DFT results

Formula  Space group  Theory  Result
CaFePuO6  P-31c  r2SCAN+U  mean Ca Bader volume 12.3 Å³; mean Fe Bader volume 7.7 Å³; mean Pu Bader volume 13.0 Å³; mean O Bader volume 14.7 Å³
alpha-MoO3  Pnma  r2SCAN+rVV10  mean Mo Bader volume 9.2 Å³; mean O Bader volume 13.4 Å³
RuPdAl2  P4/mmm  r²SCAN  mean Ru Bader volume 22.8 Å³; mean Pd Bader volume 20.6 Å³; mean Al Bader volume 5.4 Å³
A15 Mo3Al  Pm-3n  r²SCAN  mean Mo Bader volume 17.3 Å³; mean Al Bader volume 8.7 Å³
HfNb4In  Cmmm  r²SCAN  mean Hf Bader volume 17.7 Å³; mean Nb Bader volume 19.1 Å³; mean In Bader volume 22.8 Å³
cubic lanthanum trihydride  -  r²SCAN  mean La Bader volume 19.5 Å³; mean H Bader volume 7.9 Å³
CuPH2Se4  P1  r²SCAN  mean Cu Bader volume 15.7 Å³; mean P Bader volume 15.9 Å³; mean H Bader volume 6.6 Å³; mean Se Bader volume 30.9 Å³
C8H3NOS2  P21/c  r2SCAN+rVV10  mean C Bader volume 10.0 Å³; mean H Bader volume 6.1 Å³; mean O Bader volume 16.8 Å³; mean N Bader volume 23.2 Å³; mean S Bader volume 23.7 Å³
PbTaF7  P21/m  r²SCAN  mean Pb Bader volume 20.0 Å³; mean Ta Bader volume 8.6 Å³; mean F Bader volume 13.3 Å³
Sc2V2C3  C2/m  r²SCAN  mean Sc Bader volume 10.2 Å³; mean V Bader volume 11.6 Å³; mean C Bader volume 14.1 Å³
Ba3AlF9  Pnma  r²SCAN  mean Ba Bader volume 23.4 Å³; mean Al Bader volume 3.0 Å³; mean F Bader volume 14.9 Å³
K2Sc2HfSe6  C2/m  r2SCAN+rVV10  mean K Bader volume 21.7 Å³; mean Sc Bader volume 10.7 Å³; mean Hf Bader volume 13.2 Å³; mean Se Bader volume 36.2 Å³
YTa2Fe9  R-3m  r²SCAN  mean Y Bader volume 13.9 Å³; mean Ta Bader volume 16.0 Å³; mean Fe Bader volume 13.4 Å³
Ca2Zn3Ge  Pmc21  r²SCAN  mean Ca Bader volume 14.3 Å³; mean Zn Bader volume 21.9 Å³; mean Ge Bader volume 28.6 Å³
Ba3YbRu2O9  P63/mmc  r²SCAN  mean Ba Bader volume 22.6 Å³; mean Yb Bader volume 11.6 Å³; mean Ru Bader volume 9.9 Å³; mean O Bader volume 13.0 Å³
Ti2Nb4C3P3  C2/c  r²SCAN  mean Ti Bader volume 8.7 Å³; mean Nb Bader volume 12.1 Å³; mean C Bader volume 12.4 Å³; mean P Bader volume 18.8 Å³